## Ag2WS4 (space group P-42m)
r2SCAN+rVV10 results
1D u_rms(Ag) at 0 K: 0.054 Å
1D u_rms(W) at 0 K: 0.034 Å
1D u_rms(S) at 0 K: 0.056 Å

## La2InGe2 (space group P4/mbm)
DFT-r2SCAN results
phonon energy at 50% accumulation of the 77 K electrical resistivity: 9.8 meV

## BaGdFe2O5 (space group Pmma), calculated at 300 K
r2SCAN+U results
lattice thermal conductivity κL: 3.5 W m⁻¹ K⁻¹
monoisotopic lattice thermal conductivity: 3.5 W m⁻¹ K⁻¹
phonon thermal conductivity κph in grains of size 100 nm: 2.7 W m⁻¹ K⁻¹
lattice thermal diffusivity: 1.3 mm²/s
isochoric heat capacity Cv: 2.61 MJ/(m³ K)
heat-capacity-weighted anharmonic linewidth (% of frequency): 4.3

## Nb2O5 (space group C2), negative charge carriers (e⁻)
HSE06 + SOC results
Seebeck coefficient α for a doping density of 1e+18/cm³ at room temperature: -580 μV/K
Seebeck coefficient α for a doping density of 1e+19/cm³ at room temperature: -383 μV/K
Seebeck coefficient α for a doping density of 1e+20/cm³ at room temperature: -195 μV/K
Seebeck coefficient α for a doping density of 1e+21/cm³ at room temperature: -66 μV/K

## Ba3AlHO4 (space group Pnma)
DFT-r2SCAN results
remark: without LO-TO splitting
highest-frequency Γ mode without LO–TO splitting: 840 1/cm

## ZrSiO4 (space group I41/amd), hole transport
r2SCAN + SOC results
Seebeck coefficient α for a doping density of 1e+18/cm³ at 600 K: 751 μV/K
Seebeck coefficient α for a doping density of 1e+19/cm³ at 600 K: 553 μV/K
Seebeck coefficient α for a doping density of 1e+20/cm³ at 600 K: 357 μV/K
Seebeck coefficient α for a doping density of 1e+21/cm³ at 600 K: 185 μV/K

## SrNi(SeO4)2 (space group R-3)
r2SCAN+U and HSE06 results
wavenumber of the highest-lying longitudinal polar phonon: 914 1/cm

## HfO2 (space group Pca21)
DFT-r2SCAN results
rms displacement of O along one axis at 0 K: 5.1 pm
rms displacement of O along one axis at room temperature: 6.8 pm
rms displacement of Hf along one axis at 0 K: 2.7 pm
rms displacement of Hf along one axis at room temperature: 5.4 pm

## Ba2Si5N8 (space group Pmn21), holes
HSE06 + SOC results
maximum S²σ/τ at room temperature: 16 ×10¹⁰ W/(m K² s)
maximum S²σ/τ at 600 K: 24 ×10¹⁰ W/(m K² s)
maximum S²σ/τ at 900 K: 27 ×10¹⁰ W/(m K² s)

## SrIrP (space group P213)
PBEsol + SOC results
critical temperature Tc (Coulomb pseudopotential μ* = 0.10): 0.00 K
critical temperature Tc (Coulomb pseudopotential μ* = 0.16): 0.00 K

## MgCrV(PO4)2F2 (space group P-1), calculated at 300 K
r2SCAN+U results
cubic-to-harmonic force ratio in percent at classical thermal displacements: 13
percentage share of four-phonon interactions in the scattering of heat-conducting phonons: 18
wave-like tunneling share of κL in percent: 6

## Ca3SiO5 (space group P63mc)
DFT-r2SCAN results
powder SHG coefficient: 0.67 pm/V
maximum SHG coefficient d for parallel pump and harmonic polarizations: 0.95 pm/V
nonlinear optical Miller delta δM: 0.082 pm/V

## Hf3Rh2In3 (space group P-62m)
DFT-r2SCAN results
computed VBM–CBM gap: 0.00 eV

## Cd7ZnTe8 (space group F-43m)
DFT-r2SCAN results
fixed-lattice dE_VBM/dT at room temperature: 0.14 meV/K
zero-point shift ΔE_VBM without lattice expansion: 22 meV
phonon-induced shift of the valence band top at room temperature in a fixed cell: 55 meV

## MgSb2Se4 (space group C2/m), calculated at 600 K
r2SCAN+rVV10 results
median free path of the heat carriers: 11 nm
median vg (heat carriers): 1.8 km/s
τ_median of heat-conducting phonons: 5.8 ps

## Au2O3 (space group Fdd2), negative charge carriers (e⁻)
r2SCAN + SOC results
remark: The undoped crystal's own electrons and holes change the coefficient by 10 μV/K or more up to 10¹⁸ per cm³ at 900 K, and the second set's often at heavier doping and lower temperature too. Those values hang on the gap, and on giving electrons and holes the same relaxation time. r2SCAN usually makes a gap too narrow. HSE06 gives these bands a gap of 2.47 eV
Seebeck coefficient α for a doping density of 1e+18/cm³ at 900 K: -704 μV/K
Seebeck coefficient α for a doping density of 1e+19/cm³ at 900 K: -540 μV/K
Seebeck coefficient α for a doping density of 1e+20/cm³ at 900 K: -345 μV/K
Seebeck coefficient α for a doping density of 1e+21/cm³ at 900 K: -162 μV/K